Relaxed structures from a DFT study of the gas-phase protolysis Al(CH3)2Cl + (CH3)2NNH2 → Al(CH3N(CH3)NH)(CH3)Cl + CH4

They can include metastable forms and fragments. Learned potentials proposed many of the starting structures.

A free molecule (1 Al, 3 C, 1 Cl, 10 H and 2 N atoms, singlet), relaxed in ωB97X-D3(BJ):
17
pbc="F F F"
Al -1.265 -0.465 0.314
C -1.719 -1.856 -0.956
H -2.812 -1.91 -1.096
H -1.395 -2.847 -0.598
H -1.27 -1.684 -1.948
C 1.408 0.364 -0.948
H 2.239 -0.307 -0.679
H 1.804 1.361 -1.208
H 0.878 -0.043 -1.818
N 0.475 0.465 0.176
C 1.115 1.001 1.378
H 1.965 0.363 1.661
H 0.392 1.017 2.204
H 1.481 2.027 1.187
N -0.747 1.194 -0.213
H -0.748 2.119 0.197
Cl -1.802 -0.799 2.346

The reactants' complex (1 Al, 4 C, 1 Cl, 14 H and 2 N atoms, singlet), relaxed in ωB97X-D3(BJ):
22
pbc="F F F"
Al -0.986 -0.569 0.285
C -2.192 0.222 -1.048
H -2.353 1.309 -0.94
H -1.872 0.033 -2.088
H -3.189 -0.24 -0.941
C -0.299 -2.388 0.035
H 0.328 -2.731 0.876
H -1.141 -3.098 -0.037
H 0.289 -2.509 -0.892
Cl -1.603 -0.145 2.326
C 1.689 0.179 1.188
H 2.533 0.886 1.189
H 2.02 -0.819 0.877
H 1.254 0.112 2.194
N 0.65 0.646 0.25
C 1.201 0.722 -1.114
H 2.065 1.403 -1.134
H 0.424 1.092 -1.796
H 1.499 -0.286 -1.431
N 0.298 2 0.647
H -0.176 1.894 1.545
H -0.44 2.287 0.006
